DFT results

| Crystal | Case | Method | Remark | Core-level C 1s binding-energy shift (relative to C bonded to 3 H and C in gaseous AlEt3, after adding the adsorbate-free surface's work function) [eV] |
|---|---|---|---|---|
| clean C54-TiSi2(001) slab | C atom (bonded to 3 H and C; 3.4 Å above the adsorbate-free surface's top heavy atom) of intact adsorbed AlEt3, surface coverage 0.64 nm⁻² | RPBE ΔSCF on r2SCAN+rVV10 geometries | not checked against measurements; the thin slab distorts; the surface is metastable, as it has a lower form | -1.58 |